Computed values

4-layer GaS slab in the AbbA/CaaC/AbbA/BccB stacking order, sites lettered from the bottom, anions in capitals | r2SCAN+rVV10 | spacing between the facing atomic planes of layers 1 and 2 (from the bottom) 3.183 Å | spacing between the facing atomic planes of layers 2 and 3 (from the bottom) 3.176 Å | spacing between the facing atomic planes of layers 3 and 4 (from the bottom) 3.182 Å